| Formula | Space group | Method | Hole effective mass mh* harmonically averaged over directions [m_0] |
|---|---|---|---|
| CdMg3Te4 (cadmium magnesium telluride) | #8 | LAK | 0.436 |